Compound & Case & Theory & Remark & Energy of the reaction-path starting point relative to the neutral dangling bond and H₂O at infinite separation [eV] \\
\hline
•Ga≡N3 defect near the interface of SiO₂ on polar-face Al₀.₂₅Ga₀.₇₅N & 0.6 Å into the Al0.25Ga0.75N from interface 1, the metal face, (0001), of Al0.25Ga0.75N against SiO2, total charge 0, reaction: Ga• + H2O → Ga-OH + H & r²SCAN & one path at one site in one model; the released atom ends up bonded, not free; not checked against measurements & -2.25 \\